DFT results

With rev-vdW-DF2, we obtain for the surface step SiH2I2* → SiH2I* + I* on the Si-terminated (011) facet of MnP-structured RhSi (axis convention b < a < c) at 12.6 Si/nm² precoverage (supercell area of 1.58 nm²) (remark: the search may have missed a lower arrangement of the layer) a breaking I-Si bond distance at the TS of 2.63 Å, an absolute value of the transition-state imaginary frequency, frozen slab of 83 cm⁻¹, a net charge on the adsorbate at the saddle point (Bader partitioning) of -0.10 e and a ΔZPE‡ (forward) of -0.03 eV.

With rev-vdW-DF2, we obtain for SiHI2* → SiHI* + I* on Si-terminated HfSi(210) (b < c < a) a breaking I-Si bond distance at the TS of 4.08 Å, an absolute value of the transition-state imaginary frequency, frozen slab of 19 cm⁻¹, a net charge on the adsorbate at the saddle point (Bader partitioning) of -0.95 e and a ΔZPE‡ (forward) of 0.00 eV.